Task: estimate the PBEsol result for the (100) surface of Rb4KI5 (I4/mmm) (10.2 Å film).
Answer: ionization energy 5.33 eV

Task: estimate the HSE06 result for the (110) facet of tetragonal Sr3BeN2O (P4/mmm, tetragonal) (thickness t = 13.2 Å).
Answer: ionization energy 3.29 eV

Q: What does LDA give for the (11-20) facet of hexagonal dipotassium ditelluride (KTe) (P63/mmc, hexagonal) (thickness t = 11.1 Å)?
A: The ionization energy is 3.75 eV.

Q: What does HISS give for the (11-20) facet of trigonal RbGaPH (P3m1, trigonal) (thickness t = 7.9 Å)?
A: The ionization energy is 4.11 eV.

Q: What does r²SCAN give for the (010) facet of monoclinic InGa2Al2Sb5 (Cm, monoclinic) (thickness t = 6.6 Å)?
A: The ionization energy is 4.96 eV.

Task: estimate the HSE06 result for the (010) facet of monoclinic Ga3Al2N2Sb3 (Cm, monoclinic) (thickness t = 3.8 Å).
Answer: ionization energy 5.59 eV

Task: estimate the PBEsol result for the (100) facet of monoclinic SrReO3 (C2/m, monoclinic) (thickness t = 12.3 Å).
Answer: ionization energy 3.23 eV

Q: What does r²SCAN give for the (010) surface of Sr2SnO2S2 (C2/m) (7.6 Å film)?
A: The ionization energy is 4.92 eV.

Task: estimate the r²SCAN result for the (001) facet of orthorhombic scandium chromite (ScCrO3) (Pnma, orthorhombic) (thickness t = 7.5 Å) (remark: not the ground state).
Answer: ionization energy 4.98 eV

Task: estimate the SCAN+rVV10 result for the (100) facet of tetragonal Ga5PAs4 (I-4m2, tetragonal) (thickness t = 7.9 Å).
Answer: ionization energy 5.22 eV

Q: What does PBEsol give for the (100) surface of CdHg2ZnS4 (I-42m) (8.6 Å film)?
A: The ionization energy is 6.22 eV.

Q: What does TM give for the (100) facet of tetragonal Mg2CdZn2Te5 (I-4m2, tetragonal) (thickness t = 8.9 Å)?
A: The ionization energy is 5.45 eV.